First-principles data

At the DFT-PBEsol level, tetragonal LiBSiS$_{4}$ [#82] shows an atomic volume of 18.0 Å³/atom.
According to PET-OMat-S (machine-learned potential), rhombohedral CrRbSe$_{2}$ [#160] has an atomic volume of 27.3 Å³/atom.
At the DFT-PBEsol level, hexagonal CuCNSe [#186] shows an atomic volume of 19.1 Å³/atom.
At the PBEsol+D3 level, trigonal SnRbSb [#156] shows an atomic volume of 36.6 Å³/atom.